DFT results

Crystal	Space group	Case	Method	Result
rhombohedral AlCuP₂Se₆	R3, rhombohedral	-	DFT-r2SCAN	K0 24 GPa
monoclinic GaZn₂CuMo₂	C2/m, monoclinic	-	DFT-r2SCAN	mass density 9.32 g/cm^3; cohesive energy 3.55 eV/atom; density of states at the Fermi energy 0.316 per eV per atom
orthorhombic Hg₂PdK₂	Cmce, orthorhombic	(010)-oriented surface	r2SCAN+rVV10	γ_surf 0.4 J/m^2
ZrTiTaWN5	R3m	-	DFT-r2SCAN	mean atomic volume 10 Å³/atom